r²SCAN on r²SCAN+rVV10 geometries gives a Hf atom (in C4H13HfN2; bonded to H and 2 N, and to 2 O of the surface) of the adsorbed product of the step O-Hf(NMe2)3* → O-HfH(NMe2)2* + MeN=CH2 (earlier: Hf(NMe2)4 binds at O-H and loses NMe2 as HNMe2) on monoclinic HfO2(-111) hydroxylated to 2.3 bridged and 2.3 terminal OH groups/nm² (areal coverage of 0.76 per square nanometer) (remark: the product may have lower forms) a net Bader charge of the hafnium atom in the ground state of 2.36 e, a Hf Bader charge (core-hole state, incl. hole charge) of 2.38 e and a ΔN_Bader of the adsorbate (core-hole state minus ground state, overestimates charge transfer) of 0.41.